According to RPBE//rev-vdW-DF2, hydrogen loss from adsorbed CH<sub>3</sub>CH<sub>2</sub>I (CH<sub>3</sub>CH<sub>2</sub>I* → CH<sub>3</sub>CHI* + H*) on the Ir(111) slab carrying 1.9 preadsorbed C5H4Me groups per nm² (1.61 nm² cell) (remark: the barrier may be too high, as the path starts above the reactants' lowest state; the reactant is unbound in this method, so this means little) has a reaction barrier measured from the adsorbed reactant of 1.41 eV.
According to RPBE//rev-vdW-DF2, the reaction Ru(CH2CHCHCH2)(PhEt)* → Ru(CH2CHCHCH2)* + PhEt* on Ru(0001) precovered with 3.8 NH per nm² (1.59 nm² cell, PhEt: ethylbenzene) (remark: a bond is so stretched that an adsorbate may be little more than its pieces; the reactant is unbound in this method, so this means little) has a reaction barrier measured from the adsorbed reactant of 0.49 eV.
At the optB88-vdW//rev-vdW-DF2 level, the reaction Rh(Me-amd)(CO)2* → Rh(CO)2* + Me-amd* on Rh(111) precovered with 1.9 Me-amd per nm² (1.57 nm² cell, Me-amd: N,N'-dimethylacetamidinate) (remark: the same calculation in rev-vdW-DF2 missed its lab check on clean surfaces' barriers; the saddle has no imaginary mode on a rigid slab; the saddle is mainly another motion than the bond's breaking) shows a reaction barrier measured from the adsorbed reactant of 0.05 eV and a transition-state energy relative to the gas-phase reactant of -3.38 eV.
At the rev-vdW-DF2 level, the reaction MoO2(acac)2* → MoO2(CH3C(O)CHC(CH2)O)(acac)* + H* on Mo(111) (acac: acetylacetonate) (remark: this method missed its lab check) shows a reaction barrier measured from the adsorbed reactant of 0.30 eV and a transition-state energy relative to the gas-phase reactant of -6.67 eV.
At the optB88-vdW//rev-vdW-DF2 level, the reaction Al(C2H5)2(acac)* → Al(C2H5)(acac)* + C2H5* on Al-terminated NiAl(100) (acac: acetylacetonate) (remark: the same calculation in rev-vdW-DF2 missed its lab check) shows a reaction barrier measured from the adsorbed reactant of 0.34 eV and a transition-state energy relative to the gas-phase reactant of -3.02 eV.
According to optB88-vdW//rev-vdW-DF2, the reaction Al(MeCp)(CH3)* → Al(MeCp)* + CH3* on Al-terminated D023-ZrAl3(110) (remark: the same calculation in rev-vdW-DF2 missed its lab check) has a reaction barrier measured from the adsorbed reactant of 0.12 eV.
At the optB88-vdW//rev-vdW-DF2 level, the reaction HfCp2NCl* → HfCp2N* + Cl* on Hf/N-terminated HfN(100) (remark: the same calculation in rev-vdW-DF2 missed its lab check) shows a reaction barrier measured from the adsorbed reactant of 0.89 eV.
At the optB88-vdW//rev-vdW-DF2 level, the splitting of Co(CO)<sub>4</sub>* into Co(CO)<sub>3</sub>* and CO* on the silicon-terminated (111) face of CoSi<sub>2</sub> already carrying 5.4 adsorbed iodine atoms per square nanometer (1.12 nm² cell) (remark: the same calculation in rev-vdW-DF2 missed its lab check on clean surfaces' barriers; the barrier may be too high, as the path starts above the reactants' lowest state) shows a reaction barrier measured from the adsorbed reactant of 0.55 eV and a transition-state energy relative to the gas-phase reactant of -0.68 eV.
At the optB88-vdW//rev-vdW-DF2 level, the decomposition SiICH<sub>3</sub>* → CH<sub>3</sub>* + SiI* on Si/Ti-terminated C54-structured TiSi<sub>2</sub>(131) (axes a < b < c) (remark: the same calculation in rev-vdW-DF2 missed its lab check) shows a reaction barrier measured from the adsorbed reactant of 1.40 eV.